First-principles data

Formula; System; Theory; Remark; Result
Si(111):CH3 (one CH3 bound to each first-layer Si); etch step (*Si)3Si(CH3) + HF(g) + H2O(g) → (*Si)2SiF(CH3) + *SiH + H2O(g) (HF breaking the Si-Si back bond, with H2O as the proton's relay), 1.15 nm² cell; transition-state theory on HSE06-D3(BJ)//r²SCAN+rVV10 with a ωB97M-V cluster correction; r2SCAN+rVV10 missed its lab check on barriers; "log₁₀[k(25 °C)/s⁻¹] for reaction from the adsorbed complex -45.5; log₁₀[k(250 °C)/s⁻¹] for reaction from the adsorbed complex -21.9; log₁₀[k(600 °C)/s⁻¹] for reaction from the adsorbed complex -9.5"
amorphous SiO2 with 4.1 OH per nm²; "etch step (*O)2SiF2 + HF(g) + NH3(g) → (*O)SiF3 + *OH + NH3(g) (HF breaking the Si-O back bond, with NH3 as the proton's relay; once the site has reacted with 1 HF), at a site where one Si atom starts bonded to F at 1.57, F at 1.58, O at 1.59, O at 1.61 Å, 1.45 nm² cell"; transition-state theory on ωB97M-V//r²SCAN+rVV10 with a CCSD(T) cluster correction; "r2SCAN+rVV10 missed its lab check on barriers; a higher saddle may lie on the way; one patch of a glass that a learned potential made; one site of one small amorphous model; the products lie above the transition state; the surface is metastable, as it has a lower form"; "log10 of the rate coefficient in s⁻¹ for crossing the activation barrier from the adsorbed state, 25 °C 2.4; log10 of the rate coefficient in s⁻¹ for crossing the activation barrier from the adsorbed state, 250 °C 6.6; log10 of the rate coefficient in s⁻¹ for crossing the activation barrier from the adsorbed state, 600 °C 8.9"
otherwise hydrogen-terminated Si(001) 2x1 surface; reaction F* + H* → HF(g) (recombinative desorption) at the two atoms of one dimer (Ge-F and Ge-H), 2.36 nm² cell; transition-state theory on r²SCAN+rVV10; this method missed its lab check on barriers; "base-10 logarithm of the barrier-crossing rate constant in s⁻¹ at 400 °C -0.1; base-10 logarithm of the barrier-crossing rate constant in s⁻¹ at 600 °C 3.0; base-10 logarithm of the barrier-crossing rate constant in s⁻¹ at 800 °C 4.9; base-10 logarithm of the barrier-crossing rate constant in s⁻¹ at 1000 °C 6.2"